Calculated properties

r2SCAN+rVV10 run on clean (111) facet of Cu, HfCl4 adsorbed on a full inhibitor layer of 1-hexene (bound by BuCHCH2 → C6H11* + ½ H2; 2.7 per nm²), less one molecule per cell,, 1.48 nm² supercell (remark: the inhibitors move aside, over an unknown barrier) finished: closest approach of the molecule's Hf to any surface Cu atom = 2.76 Å, elevation of the precursor's Hf above the highest non-hydrogen atom of the undisturbed layer = -2.7 Å, Bader charge of the adsorbate = -0.35 e